DFT-PBEsol gives a neutral F interstitial in NaLiAl2Se4 in C2221 (32-atom cell) a total magnetic moment per cell of 0.989 μB and a highest spin moment of any atom of 0.186 μB. DFT-PBEsol predicts that Se substituting for N in NaNO2 in Imm2 (1 in 8) has a total magnetic moment per cell of 1 μB. DFT-PBEsol predicts that a neutral Sb-on-In antisite (Sb$_{\mathrm{In}}$) in AlAsInSb in P3m1 (36-atom supercell, referenced to the pure elements) has a formation energy E$_{f}$ of 1.43 eV. DFT-r2SCAN predicts that a neutral Ga-on-As antisite (Ga$_{\mathrm{As}}$) in AlAsGaP in Pmm2 (32-atom supercell, referenced to the pure elements) has a formation energy E$_{f}$ of 3.06 eV. DFT (LDA) gives a neutral Al-on-Zr antisite (Al$_{\mathrm{Zr}}$) in D022 Al$_{3}$Zr in I4/mmm (36-atom simulation cell, Al-rich chemical potentials) (remark: doubtful: it includes the strain energy of another functional's geometry) a formation energy E$_{f}$ of 0.84 eV. DFT-PBE gives the (110) surface of RuTa$_{2}$W in P4/mmm (11.2 Å thick film) a work function of 4.65 eV. DFT-HSE06 gives a sheet of InGaTe2 in Pm (2 layers) a calculated band gap of 1.44 eV. DFT-PBEsol predicts that a neutral Co-on-Ru antisite in Ru2CoNiAl4 in R-3m (32-atom cell, from the pure elements) (remark: doubtful: it includes the strain energy of another functional's geometry) has a formation energy E$_{f}$ of 0.49 eV.